TM run on HfMn2P2 in I4/mmm, (100) surface, 7.6 Å film (remark: doubtful) finished: net moment = 0.46 μB/atom
HSE03 run on BaCaCoWO₆ in F4̄3m, No. 216 finished: net moment = 0.30 μB/atom
DFT (LDA) run on Fe₂IrRh₆ (001) in C2/m, No. 12, 6.4 Å thick film (remark: doubtful) finished: net moment = 0.62 μB/atom
optB88-vdW run on CoPtNi₂ (100) in I4/mmm, No. 139, 9.0 Å thick film finished: net moment = 0.90 μB/atom
HSE12 run on Mn₂CuAs₂O₈ in P1̄, No. 2 finished: net moment = 0.85 μB/atom
DFT (LDA) run on VCoAs in Pnma, (001) surface, 10.3 Å film finished: net moment = 0.10 μB/atom
DFT-HSE06 run on FePt₄Ni₃ (100) in I4/mmm, No. 139, 5.7 Å thick film finished: net moment = 1.06 μB/atom
DFT-HSE06 run on Mn₈Os₂SiGe in C2/m, No. 12 finished: net moment = 2.48 μB/atom
r2SCAN+rVV10 run on Ta₂VO₆ in C2/m, No. 12 finished: net moment = 0.33 μB/atom
DFT-PBEsol run on Ce₃In₂ in Immm, No. 71 finished: net moment = 0.44 μB/atom
DFT (LDA) run on VSnS₂Se₂ in P2/m, No. 10 finished: net moment = 0.06 μB/atom
DFT-HSE06 run on MnAuAg in I4mm, (110) surface, 7.1 Å film finished: net moment = 1.57 μB/atom
BEEF-vdW run on UNI in P4/nmm, No. 129 finished: net moment = 0.67 μB/atom
DFT-PBEsol run on MnV₂Co₆Ge₃ in Immm, No. 71 finished: net moment = 0.91 μB/atom
DFT-r2SCAN run on BaMoWO₆ in P312, No. 149 finished: net moment = 0.22 μB/atom
DFT-HSE06 run on FeCo₆Ga₅ (010) in Cmmm, No. 65, 6.0 Å thick film (remark: doubtful: the cells may be in different spin or electronic states, so their differences needn't come from the stated change) finished: net moment = 0.97 μB/atom